DFT results

r2SCAN+rVV10 predicts that Th<sub>2</sub>SbAsN<sub>2</sub> (P-4m2) has a hyperbolic bandwidth of 1.79 eV, a chroma of 26, a L* value of 74, an a* of 12, a b* color value (+ yellow, − blue) of 23 and a lowest plasma energy E<sub>p</sub> over electric-field directions of 1.11 eV. r2SCAN+rVV10 predicts that RbCd4As3 (R-3m) has a hyperbolic bandwidth of 0.00 eV, a chroma of 11, a L* value of 64, an a* of 6, a b* color value (+ yellow, − blue) of -9 and a flat-surface solar absorptance of 63 %. DFT-r2SCAN gives Ti<sub>5</sub>Se<sub>4</sub> (I4/m) a hyperbolic bandwidth of 0.00 eV, a chroma of 8, a L* value of 74, an a* of -3, a b* color value (+ yellow, − blue) of 8 and a lowest plasma energy E<sub>p</sub> over electric-field directions of 2.29 eV. DFT-r2SCAN gives CsCl-type ZrRu a hyperbolic bandwidth of 0.00 eV, a chroma of 3, a L* value of 76, an a* of 2, a b* color value (+ yellow, − blue) of 2 and a lowest plasma energy E<sub>p</sub> over electric-field directions of 4.79 eV.